When an In atom (bonded to 4 O at 2.04 to 2.09 Å) in low-density non-crystalline InGaZnO4 (mass density 5.24 g/cm³) (defect-free, melt-quenched sample 3) is calculated with HSE06 on r2SCAN geometries (remark: such values missed their lab check, which had only other elements; a learned potential made the glass), the C_Q(¹¹⁵In) is 233 MHz.